CdClI (P3m1)
functional: r2SCAN+rVV10
density: 5.044 g/cm³
mean distance to the nearest neighbour: 2.789 Å
lattice constant a: 4.069 Å
lattice constant c: 6.309 Å
mean distance from the Cd site to its 6 nearest neighbours: 2.827 Å

Cd1 Cl6 Rb2 Sr1 (Fm-3m, No. 225)
functional: r²SCAN
density: 3.042 g/cm³
mean distance to the nearest neighbour: 2.873 Å
lattice constant a: 10.84 Å
mean distance from the Rb site to its 12 nearest neighbours: 3.835 Å

Ag2 Ge1 Hg1 S2 Te2 (C2, No. 5)
functional: r²SCAN
density: 6.189 g/cm³
mean distance to the nearest neighbour: 2.462 Å
lattice constant a: 13.40 Å
lattice constant b: 5.973 Å
lattice constant c: 5.967 Å
β of the conventional cell: 114.8 °

HfNb3S8 (C2/m)
functional: r2SCAN+D3(BJ)
density: 4.939 g/cm³
mean distance to the nearest neighbour: 2.483 Å
lattice constant a: 11.78 Å
lattice constant b: 6.858 Å
lattice constant c: 8.364 Å
β of the conventional cell: 134.7 °